- amorphous Ga-Zn oxide (Ga:Zn = 2:1), O atom (bonded to 1 Ga and 2 Zn; 3.32 Å from the defect) at interstitial H (charge +1; as a hydroxyl; nearest metals Zn at 2.4 Å, Ga at 2.4 Å, Ga at 2.6 Å, Zn at 2.6 Å and Ga at 2.8 Å): r2SCAN meta-GGA (remark: not checked against measurements; a learned potential made the glass; includes a lasting rearrangement of the glass; without the cell's charged background, about 0.2 eV higher per unit of positive charge; with the core hole its sign may differ) initial-state O 1s core-level binding energy shift relative to the O average in the defect-free film -0.47 eV, initial-state O 1s core-level binding energy shift relative to the same atom in the defect-free structure -0.04 eV
- a-InGaZnO (In:Ga:Zn = 10:1:1), O atom (bonded to 3 In and 1 Ga; 3.05 Å from the defect) at an O vacancy holding one H (charge +1; as H on metal; the missing O was bonded to 2 Ga and 1 Zn; nearest metals Ga at 1.8 Å, Zn at 1.9 Å, Ga at 2.8 Å, Ga at 3.2 Å and In at 3.5 Å): r2SCAN meta-GGA (remark: not checked against measurements; a learned potential made the glass; without the cell's charged background, about 0.2 eV higher per unit of positive charge; with the core hole its sign may differ) initial-state O 1s core-level binding energy shift relative to the O average in the defect-free film -0.01 eV, initial-state O 1s core-level binding energy shift relative to the same atom in the defect-free structure -0.07 eV
- indium zinc oxide (amorphous, 5 In per 1 Zn), O atom (bonded to 3 In and 1 Zn; 2.91 Å from the defect) at an O vacancy (charge +2; the missing O was bonded to 3 In; nearest metals In at 2.3 Å, In at 2.5 Å, In at 3.0 Å, In at 3.6 Å and In at 3.7 Å): r2SCAN meta-GGA (remark: not checked against measurements; a learned potential made the glass; includes a lasting rearrangement of the glass; without the cell's charged background, about 0.2 eV higher per unit of positive charge; with the core hole its sign may differ) initial-state O 1s core-level binding energy shift relative to the O average in the defect-free film -0.16 eV, initial-state O 1s core-level binding energy shift relative to the same atom in the defect-free structure 0.09 eV
- gallium zinc oxide (amorphous, 1 Ga per 5 Zn), O atom (bonded to 2 Ga and 1 Zn; 3.57 Å from the defect) at an O vacancy holding one H (charge +1; as H on metal; the missing O was bonded to 2 Ga and 1 Zn; nearest metals Ga at 1.9 Å, Ga at 2.0 Å, Zn at 2.6 Å, Zn at 3.0 Å and Zn at 3.4 Å): r2SCAN meta-GGA (remark: not checked against measurements; a learned potential made the glass; without the cell's charged background, about 0.2 eV higher per unit of positive charge; with the core hole its sign may differ) initial-state O 1s core-level binding energy shift relative to the O average in the defect-free film 0.15 eV, initial-state O 1s core-level binding energy shift relative to the same atom in the defect-free structure 0.14 eV
- a-InGaZnO (In:Ga:Zn = 2:1:1), O atom (bonded to 1 In, 1 Ga and 1 Zn; 3.45 Å from the defect) at interstitial H (charge -1; as a hydroxyl; nearest metals Zn at 2.6 Å, In at 2.7 Å, In at 3.0 Å, In at 3.1 Å and In at 3.1 Å): r2SCAN meta-GGA (remark: not checked against measurements; a learned potential made the glass; metals trap two of the electrons, and in HSE06 such forms are almost never as stable as charge +1; includes a lasting rearrangement of the glass; without the cell's charged background, about 0.2 eV higher per unit of positive charge; with the core hole its sign may differ) initial-state O 1s core-level binding energy shift relative to the O average in the defect-free film -0.19 eV, initial-state O 1s core-level binding energy shift relative to the same atom in the defect-free structure 0.14 eV
- gallium zinc oxide (amorphous, 5 Ga per 1 Zn), O atom (of a hydroxyl; neighbours Ga at 2.01 Å (which has 4 O), Ga at 2.01 Å (3 O); H at 0.970 Å; 0.97 Å from the defect) at interstitial H (charge -1; as a hydroxyl; nearest metals Ga at 2.4 Å, Ga at 2.5 Å, Ga at 2.6 Å, Ga at 3.1 Å and Ga at 3.2 Å): r2SCAN meta-GGA (remark: not checked against measurements; a learned potential made the glass; metals trap two of the electrons; includes a lasting rearrangement of the glass; without the cell's charged background, about 0.2 eV higher per unit of positive charge; with the core hole its sign may differ) initial-state O 1s core-level binding energy shift relative to the O average in the defect-free film 0.91 eV, initial-state O 1s core-level binding energy shift relative to the same atom in the defect-free structure 0.80 eV
- a-InGaZnO (In:Ga:Zn = 2:3:1), O atom (bonded to 3 Ga; 3.32 Å from the defect) at an O vacancy holding one H (charge -1; as H on metal; the missing O was bonded to 1 In, 2 Ga and 1 Zn; nearest metals Zn at 1.6 Å, Ga at 2.0 Å, Ga at 2.1 Å, In at 2.5 Å and Ga at 2.9 Å): r2SCAN meta-GGA (remark: not checked against measurements; a learned potential made the glass; it may ionize in a larger cell; metals trap two of the electrons, and in HSE06 such forms are almost never as stable as charge +1; without the cell's charged background, about 0.2 eV higher per unit of positive charge; with the core hole its sign may differ) initial-state O 1s core-level binding energy shift relative to the O average in the defect-free film 0.31 eV, initial-state O 1s core-level binding energy shift relative to the same atom in the defect-free structure 0.10 eV
- indium gallium oxide (amorphous, 1 In per 2 Ga), O atom (bonded to 2 In and 1 Ga; 2.59 Å from the defect) at an O vacancy (charge +2; the missing O was bonded to 2 In and 2 Ga; nearest metals In at 2.0 Å, Ga at 2.3 Å, Ga at 2.4 Å, In at 2.5 Å and In at 3.5 Å): r2SCAN meta-GGA (remark: not checked against measurements; a learned potential made the glass; without the cell's charged background, about 0.2 eV higher per unit of positive charge; with the core hole its sign may differ) initial-state O 1s core-level binding energy shift relative to the O average in the defect-free film -0.60 eV, initial-state O 1s core-level binding energy shift relative to the same atom in the defect-free structure 0.20 eV
- a-InGaZnO (In:Ga:Zn = 1:2:1), O atom (bonded to 2 Ga and 1 Zn; 3.34 Å from the defect) at an O vacancy (charge 0; the missing O was bonded to 1 In, 1 Ga and 1 Zn; nearest metals Ga at 1.6 Å, Zn at 1.8 Å, In at 2.5 Å, Zn at 3.2 Å and Ga at 3.3 Å): r2SCAN meta-GGA (remark: not checked against measurements; a learned potential made the glass; with the core hole its sign may differ) initial-state O 1s core-level binding energy shift relative to the O average in the defect-free film -0.39 eV, initial-state O 1s core-level binding energy shift relative to the same atom in the defect-free structure 0.09 eV
- amorphous In-Ga-Zn oxide (In:Ga:Zn = 1:3:6), O atom (bonded to 1 In and 3 Zn; 3.10 Å from the defect) at an O vacancy holding two H (charge +2; as one H on metal and a hydroxyl; the missing O was bonded to 4 Zn; nearest metals Zn at 1.8 Å, Zn at 2.1 Å, Zn at 2.7 Å, Zn at 2.9 Å and Ga at 3.5 Å): r2SCAN meta-GGA (remark: not checked against measurements; a learned potential made the glass; without the cell's charged background, about 0.2 eV higher per unit of positive charge; with the core hole its sign may differ) initial-state O 1s core-level binding energy shift relative to the O average in the defect-free film 0.40 eV, initial-state O 1s core-level binding energy shift relative to the same atom in the defect-free structure 0.17 eV
- a-InGaZnO (In:Ga:Zn = 2:1:3), O atom (bonded to 3 In and 1 Zn; 2.73 Å from the defect) at an O vacancy holding two H (charge 0; as two H on metals; the missing O was bonded to 3 In and 1 Zn; nearest metals In at 2.0 Å, Zn at 2.3 Å, In at 2.5 Å, In at 2.5 Å and Zn at 2.6 Å): r2SCAN meta-GGA (remark: not checked against measurements; a learned potential made the glass; with the core hole its sign may differ) initial-state O 1s core-level binding energy shift relative to the O average in the defect-free film 0.06 eV, initial-state O 1s core-level binding energy shift relative to the same atom in the defect-free structure -0.23 eV
- indium zinc oxide (amorphous, 1 In per 5 Zn), O atom (bonded to 4 Zn; 2.95 Å from the defect) at an O vacancy holding one H (charge +1; as H on metal; the missing O was bonded to 4 Zn; nearest metals Zn at 1.9 Å, Zn at 2.0 Å, Zn at 2.1 Å, Zn at 2.1 Å and Zn at 3.5 Å): r2SCAN meta-GGA (remark: not checked against measurements; a learned potential made the glass; without the cell's charged background, about 0.2 eV higher per unit of positive charge; with the core hole its sign may differ) initial-state O 1s core-level binding energy shift relative to the O average in the defect-free film 0.34 eV, initial-state O 1s core-level binding energy shift relative to the same atom in the defect-free structure 0.21 eV
- a-InGaZnO (In:Ga:Zn = 1:4:1), O atom (bonded to 2 In, 1 Ga and 1 Zn; 3.14 Å from the defect) at an O vacancy holding two H (charge 0; as two H on metals; the missing O was bonded to 1 In, 1 Ga and 2 Zn; nearest metals Zn at 1.9 Å, Zn at 2.0 Å, In at 2.2 Å, Ga at 2.3 Å and Ga at 3.6 Å): r2SCAN meta-GGA (remark: not checked against measurements; a learned potential made the glass; includes a lasting rearrangement of the glass; with the core hole its sign may differ) initial-state O 1s core-level binding energy shift relative to the O average in the defect-free film 0.45 eV, initial-state O 1s core-level binding energy shift relative to the same atom in the defect-free structure -0.07 eV
- a-InGaZnO (In:Ga:Zn = 5:1:6), O atom (bonded to 1 In and 3 Zn; 2.82 Å from the defect) at interstitial H (charge -1; as H on metal; nearest metals Zn at 1.6 Å, Zn at 1.9 Å, In at 2.0 Å, Zn at 2.2 Å and In at 3.4 Å): r2SCAN meta-GGA (remark: not checked against measurements; a learned potential made the glass; usually not the lowest form at this charge; without the cell's charged background, about 0.2 eV higher per unit of positive charge; with the core hole its sign may differ) initial-state O 1s core-level binding energy shift relative to the O average in the defect-free film -0.24 eV, initial-state O 1s core-level binding energy shift relative to the same atom in the defect-free structure -0.09 eV
- indium gallium oxide (amorphous, 2 In per 1 Ga), O atom (bonded to 2 In and 1 Ga; 2.72 Å from the defect) at an O vacancy holding two H (charge +2; as one H on metal and a hydroxyl; the missing O was bonded to 2 In and 2 Ga; nearest metals Ga at 1.8 Å, Ga at 1.9 Å, In at 2.7 Å, In at 3.2 Å and Ga at 3.5 Å): r2SCAN meta-GGA (remark: not checked against measurements; a learned potential made the glass; includes a lasting rearrangement of the glass; without the cell's charged background, about 0.2 eV higher per unit of positive charge; with the core hole its sign may differ) initial-state O 1s core-level binding energy shift relative to the O average in the defect-free film 0.24 eV, initial-state O 1s core-level binding energy shift relative to the same atom in the defect-free structure 0.23 eV
- indium zinc oxide (amorphous, 2 In per 1 Zn), O atom (bonded to 3 In and 1 Zn; 2.90 Å from the defect) at an O vacancy holding one H (charge -1; as H on metal; the missing O was bonded to 3 In and 1 Zn; nearest metals In at 1.8 Å, In at 2.3 Å, Zn at 2.7 Å, In at 3.7 Å and In at 3.8 Å): r2SCAN meta-GGA (remark: not checked against measurements; a learned potential made the glass; it may ionize in a larger cell; metals trap two of the electrons, and in HSE06 such forms are almost never as stable as charge +1; without the cell's charged background, about 0.2 eV higher per unit of positive charge; with the core hole its sign may differ) initial-state O 1s core-level binding energy shift relative to the O average in the defect-free film 0.62 eV, initial-state O 1s core-level binding energy shift relative to the same atom in the defect-free structure 0.47 eV
- gallium zinc oxide (amorphous, 1 Ga per 2 Zn), O atom (bonded to 2 Ga and 1 Zn; 3.61 Å from the defect) at an O vacancy (charge 0; the missing O was bonded to 1 Ga and 3 Zn; nearest metals Ga at 1.4 Å, Zn at 2.0 Å, Zn at 2.4 Å, Zn at 2.5 Å and Ga at 3.4 Å): r2SCAN meta-GGA (remark: not checked against measurements; a learned potential made the glass; includes a lasting rearrangement of the glass; with the core hole its sign may differ) initial-state O 1s core-level binding energy shift relative to the O average in the defect-free film 0.10 eV, initial-state O 1s core-level binding energy shift relative to the same atom in the defect-free structure -0.42 eV
- amorphous In-Ga-Zn oxide (In:Ga:Zn = 1:3:2), O atom (bonded to 1 In, 1 Ga and 2 Zn; 3.66 Å from the defect) at an O vacancy holding one H (charge +1; as H on metal; the missing O was bonded to 1 Ga and 3 Zn; nearest metals Zn at 1.9 Å, Zn at 1.9 Å, Ga at 2.4 Å, Zn at 3.0 Å and Ga at 3.4 Å): r2SCAN meta-GGA (remark: not checked against measurements; a learned potential made the glass; without the cell's charged background, about 0.2 eV higher per unit of positive charge; with the core hole its sign may differ) initial-state O 1s core-level binding energy shift relative to the O average in the defect-free film 0.18 eV, initial-state O 1s core-level binding energy shift relative to the same atom in the defect-free structure 0.14 eV
- amorphous InGaZnO4 of low density (5.24 g/cm³), O atom (bonded to 1 In, 1 Ga and 1 Zn; 3.66 Å from the defect) at interstitial H (charge -1; as a hydroxyl; nearest metals Zn at 2.6 Å, In at 2.7 Å, Ga at 3.4 Å, Ga at 3.5 Å and Zn at 3.6 Å): r2SCAN meta-GGA (remark: not checked against measurements; a learned potential made the glass; metals trap two of the electrons, and in HSE06 such forms are almost never as stable as charge +1; includes a lasting rearrangement of the glass; without the cell's charged background, about 0.2 eV higher per unit of positive charge; with the core hole its sign may differ) initial-state O 1s core-level binding energy shift relative to the O average in the defect-free film 0.37 eV, initial-state O 1s core-level binding energy shift relative to the same atom in the defect-free structure 0.43 eV
- a-InGaZnO (In:Ga:Zn = 3:1:1), O atom (bonded to 4 In; 3.88 Å from the defect) at an O vacancy (charge +2; the missing O was bonded to 1 In, 1 Ga and 1 Zn; nearest metals In at 2.1 Å, Ga at 2.1 Å, Zn at 2.4 Å, In at 3.2 Å and Ga at 3.3 Å): r2SCAN meta-GGA (remark: not checked against measurements; a learned potential made the glass; without the cell's charged background, about 0.2 eV higher per unit of positive charge; with the core hole its sign may differ) initial-state O 1s core-level binding energy shift relative to the O average in the defect-free film 0.34 eV, initial-state O 1s core-level binding energy shift relative to the same atom in the defect-free structure 0.12 eV
- indium zinc oxide (amorphous, 1 In per 2 Zn), O atom (bonded to 1 In and 3 Zn; 2.93 Å from the defect) at an O vacancy holding one H (charge +1; as H on metal; the missing O was bonded to 2 In and 2 Zn; nearest metals Zn at 1.9 Å, In at 2.1 Å, In at 2.2 Å, Zn at 2.7 Å and Zn at 3.4 Å): r2SCAN meta-GGA (remark: not checked against measurements; a learned potential made the glass; includes a lasting rearrangement of the glass; without the cell's charged background, about 0.2 eV higher per unit of positive charge; with the core hole its sign may differ) initial-state O 1s core-level binding energy shift relative to the O average in the defect-free film -0.14 eV, initial-state O 1s core-level binding energy shift relative to the same atom in the defect-free structure -0.07 eV
- indium gallium oxide (amorphous, 1 In per 5 Ga), O atom (bonded to 3 Ga; 3.73 Å from the defect) at an O vacancy holding one H (charge +1; as H on metal; the missing O was bonded to 1 In and 2 Ga; nearest metals Ga at 1.9 Å, Ga at 2.1 Å, In at 2.2 Å, Ga at 3.6 Å and Ga at 3.6 Å): r2SCAN meta-GGA (remark: not checked against measurements; a learned potential made the glass; without the cell's charged background, about 0.2 eV higher per unit of positive charge; with the core hole its sign may differ) initial-state O 1s core-level binding energy shift relative to the O average in the defect-free film 0.05 eV, initial-state O 1s core-level binding energy shift relative to the same atom in the defect-free structure -0.01 eV
- a-InGaZnO (In:Ga:Zn = 4:1:1), O atom (bonded to 1 In, 2 Ga and 1 Zn; 3.85 Å from the defect) at interstitial H (charge -1; as a hydroxyl; nearest metals Zn at 2.4 Å, In at 2.6 Å, In at 2.7 Å, In at 3.0 Å and In at 3.3 Å): r2SCAN meta-GGA (remark: not checked against measurements; a learned potential made the glass; metals trap two of the electrons, and in HSE06 such forms are almost never as stable as charge +1; includes a lasting rearrangement of the glass; without the cell's charged background, about 0.2 eV higher per unit of positive charge; with the core hole its sign may differ) initial-state O 1s core-level binding energy shift relative to the O average in the defect-free film 0.33 eV, initial-state O 1s core-level binding energy shift relative to the same atom in the defect-free structure 0.09 eV
- a-InGaZnO (In:Ga:Zn = 3:1:2), O atom (bonded to 1 In, 1 Ga and 2 Zn; 3.20 Å from the defect) at an O vacancy (charge +2; the missing O was bonded to 2 In, 1 Ga and 1 Zn; nearest metals In at 2.0 Å, Ga at 2.1 Å, In at 2.6 Å, Zn at 2.8 Å and Zn at 3.2 Å): r2SCAN meta-GGA (remark: not checked against measurements; a learned potential made the glass; includes a lasting rearrangement of the glass; without the cell's charged background, about 0.2 eV higher per unit of positive charge; with the core hole its sign may differ) initial-state O 1s core-level binding energy shift relative to the O average in the defect-free film 0.69 eV, initial-state O 1s core-level binding energy shift relative to the same atom in the defect-free structure -0.06 eV